Task: estimate the r²SCAN result for ScRhGe (#189) (relaxed using the r2SCAN functional).
Answer: ballistic conductance per unit area across the (0001) plane 0.761 ×10¹⁵ S/m², ballistic conductance per unit area across the (10-10) plane 0.153 ×10¹⁵ S/m², ballistic conductance per unit area across the (11-20) plane 0.153 ×10¹⁵ S/m² and ballistic conductance per unit area across the (10-11) plane 0.642 ×10¹⁵ S/m²

Task: estimate the transition-state theory on rev-vdW-DF2//r2SCAN+rVV10 result for the reaction O-H* + GaMe3 → O-GaMe2* + CH4 (first ligand exchange) on hydroxylated wurtzite ZnO(0001) (5.6 bridging OH nm⁻²) (periodic surface cell, 1.08 nm²) (remark: r2SCAN+rVV10 missed its lab check on barriers; a more strongly bound state lies off this path; the polar slab has an unscreened field).
Answer: common logarithm of the rate constant in s⁻¹ for the adsorbed reactant to cross the barrier at 100 °C 1.3, common logarithm of the rate constant in s⁻¹ for the adsorbed reactant to cross the barrier at 200 °C 3.6, common logarithm of the rate constant in s⁻¹ for the adsorbed reactant to cross the barrier at 300 °C 5.2 and common logarithm of the rate constant in s⁻¹ for the adsorbed reactant to cross the barrier at 400 °C 6.3

Q: What does HSE06-D3(BJ)//r2SCAN+rVV10 give for the reaction [C4H9S]* + Ru(tmm)(CO)3 → [C4H9S]Ru(tmm)(CO)2* + CO (Ru(tmm)(CO)3 = tricarbonyl(trimethylenemethane)ruthenium) at a full inhibitor layer of butanethiol (bound by BuSH + OH* → C4H9S* + H2O; 3.0 per nm²) on monoclinic ZrO2(-111), hydroxylated (4.5 bridging OH per nm²) (simulation cell cross-section 1.33 nm²) (remark: not checked against measurements; an unconfirmed saddle)?
A: The apparent barrier (transition state vs. separated reactants) is 0.98 eV and the activation energy from the adsorbed state is 1.88 eV.

Task: estimate the rev-vdW-DF2 result for scission of surface-bound CH3C(C)O into surface-bound CH3CO and a carbon adatom on Co(0001).
Answer: C–C distance at the transition state (breaking bond) 1.98 Å, ν‡ (magnitude of the imaginary frequency, fixed slab) 298 cm⁻¹, net charge on the adsorbate at the saddle point (Bader partitioning) -0.88 e and ZPE correction to the forward barrier -0.05 eV

Q: What does r²SCAN give for Ta at the symmetric tilt GB in hcp Ru with boundary plane (10-11) and tilt axis [1-210] (on Ru sites, solute coverage 7.6 atoms/nm²)?
A: The smallest distance between an tantalum atom and any ruthenium atom is 2.59 Å, the minimum Ta-Ta distance is 2.70 Å, the Bader-analysis charge state of the tantalum solute (negative = electrons gained) is 1.16 e and the additional expansion perpendicular to the boundary plane vs. the clean boundary is 0.18 Å.

Task: estimate the r2SCAN+rVV10 result for a full inhibitor layer of HCOOH (bound by HCOOH → CHO2* + ½ H2) on clean (111) facet of Cu (1.48 nm² surface unit cell, packing density 6.7 molecules/nm²).
Answer: maximum pinhole diameter after loss of the most weakly bound molecule 3.0 Å, θ_vdW 0.92, widest opening diameter 0.9 Å and mean molecular height above the surface, measured to the topmost atom 3.6 Å

Task: estimate the r2SCAN-D4/SMD//B3LYP-D4 with no outer waters result for the aqueous conversion of [Ce(C6H5O2)(H2O)7]²⁺ (capped square antiprismatic, doublet, ligand bound by 1 phenolic O and 1 phenolic OH, protonated at coordinated phenolic O) to [Ce(C6H5O2)(H2O)6]²⁺ (square antiprismatic, doublet, ligand bound by 1 phenolic O and 1 phenolic OH, protonated at coordinated phenolic O) (balanced by liquid water; ligand, in any protonation state: catecholate) (remark: not checked against measurements; Ce's f orbital was held fixed, which can move it by several kJ/mol).
Answer: ΔG⦵ at 25 °C -3.0 kJ/mol

Q: What does RPBE give for intergranular diffusion of Ni along the Σ9 (221)[1-10] symmetric tilt boundary in fcc Ag (remark: the same calculation in r2SCAN missed its lab check; may depend on the cell's width)?
A: The solute segregation energy from the preferred site in bulk silver (negative for binding) is -0.04 eV.

Task: estimate the binary-encounter-Bethe (BEB) theory on Hartree-Fock orbitals with an ωB97M-V threshold result for gaseous MnCl(CO) (name: carbonylchloromanganese) (remark: not checked against measurements; Hartree-Fock's electronic state may differ from DFT's).
Answer: electron-impact ionisation rate coefficient for Maxwellian electrons at kT = 2 eV 3.1e-16 m³/s, electron-impact ionisation rate coefficient for Maxwellian electrons at kT = 3 eV 2e-15 m³/s, electron-impact ionisation rate coefficient for Maxwellian electrons at kT = 5 eV 1.2e-14 m³/s and electron-impact ionisation rate coefficient for Maxwellian electrons at kT = 10 eV 6e-14 m³/s

Task: estimate the r2SCAN+rVV10 result for the band of the rock of NH2 bonded to Si (4 modes per cell) at the reacting site before the step N-H* + HfCl4 → N-HfCl3* + HCl on Si(100)-2×1 saturated with one NH2 and one H per dimer (NH2 groups aligned on one side of the row) (supercell cross-section 1.2 nm²) (remark: not checked against measurements; this method's intensities are noisy on Si and Ge, and weak ones by twofold or more).
Answer: infrared intensity per cell for polarization perpendicular to the surface 0.7 km/mol

Q: What does r2SCAN ΔSCF on r2SCAN+rVV10 geometries give for a Se atom (in C6H17HfN2Se; bonded to H and Hf; accepting an H bond from O) of the adsorbed product of the step O-Hf(NEtMe)3* + H2Se → O-Hf(NEtMe)2(SeH)* + HNEtMe (earlier: Hf(NEtMe)4 binds at O-H and loses NEtMe as HNEtMe) on α-cristobalite SiO2(101) with 4.9 single silanols per nm² (coverage 0.61 per nm²) (remark: not checked against measurements; the product may have lower forms)?
A: The Se 3d5/2 chemical shift referenced to the selenium atom bonded to 2 H in the free H2Se molecule is -2.52 eV, the Se 3d5/2 binding-energy shift excluding final-state relaxation, relative to Se coordinated to 2 H in gaseous H2Se is -0.78 eV and the final-state effect on the Se 3d5/2 core-electron binding energy shift from Se bonded to 2 H in gaseous H2Se is -1.74 eV.

Q: What does rev-vdW-DF2 give for Ru(EtCp)2 adsorbed on TiN(111), with a full layer of NH in the places of the next N (coverage 0.68 per nm², intact) (remark: not checked against measurements; an idealized termination)?
A: The Ead (negative values indicate attraction to the surface) is -0.80 eV.